DFT results

the second transition state in the aqueous cleavage of the Ti-N bond of Ti(OH)3-NHTi(OH)3 (a cluster model of the oxidised surface of a nitride of Ti) by oxalic acid, 3 further explicit waters, etchant at 1 mol/L, a path on which the metal first binds the new group; at this point: Ti-O forms by ωB97M-V/SMD//B3LYP-D4 -> bond order (Wiberg) of the Ti–N linkage to the departing fragment 0.59